Calculated properties

TaSi$_{2}$ (tantalum disilicide) [P6$_{2}$22], $\mathrm{S_{i}}$ center, S pushes one Si aside and takes its lattice position, S$_{2}$ atmosphere at 1 bar, barring compound formation by DFT (r2SCAN) (remark: not checked against measurements) -> common logarithm of the equilibrium S-to-host atom ratio in solid solution at 100 °C -67.7, common logarithm of the equilibrium S-to-host atom ratio in solid solution at 400 °C -39.7, common logarithm of the equilibrium S-to-host atom ratio in solid solution at 800 °C -26.6